{"formula": "freestanding (101)-oriented HfO2 thin film 4 cation layers thick, cut from the ferroelectric orthorhombic Pca2_1 phase", "case": "uncapped clean surfaces, c-axis polar", "xc": "LDA on r2SCAN+rVV10 geometries", "remark": "not checked against measurements", "energy of the crystal that it was cut from relative to the bulk monoclinic (P21/c) phase [meV per cation]": 48.6, "vacuum level at the polarization's positive face minus that at its negative face [eV]": -1.04}